Computed values

compound  space group  theory  remark  lowest zone-center optical phonon frequency (negative if imaginary) [cm-1]
SrGa6  P4/nbm  r²SCAN  doubtful  -94.15